1. ScIn3N4 [Pm-3m], +1.2% uniaxial strain along [111]: PET-MAD-S 1.6 (machine-learned potential) strain energy per atom 1.745 meV per atom, uniaxial stress (tension positive) 3.844 GPa